HSE06-D3(BJ)//r2SCAN+rVV10 gives the reaction Hf(NEtMe)4 → HfC12H32N4(H)* (in which the surface's O-H bond parts, with what it took from the surface in brackets; Hf(NEtMe)4 = tetrakis(ethylmethylamido)hafnium) at a full inhibitor layer of (dimethylamino)trimethylsilane (bound by SiMe3(NMe2) + H* → SiC3H9* + C2H7N; 2.5 per nm²), less one molecule per cell, on a-HfO2 slab with 6.7 surface OH per nm² (supercell area of 1.19 nm²) (remark: not checked against measurements; a product has no bond to the surface, and might desorb; one patch of a glass that a learned potential made) a reaction energy (from the separated reactants to the adsorbed products) of -1.16 eV. DFT-HSE06 predicts that an arsenic dopant on a silicon site next to the hydrogen interstitial in alpha-quartz SiO2 (total magnetic moment 1 μB for q = +1 and 0 μB for q = 0, metastable configuration at q = 0) (remark: one charge is never the lowest (negative U); such barriers missed their lab check, and real ones can be far lower) has a Marcus capture barrier (electron capture at charge +1) of 2.40 eV, a classical capture barrier from the configuration-coordinate curves (hole capture at charge 0) of 0.10 eV and a Marcus capture barrier (hole capture at charge 0) of 0.03 eV.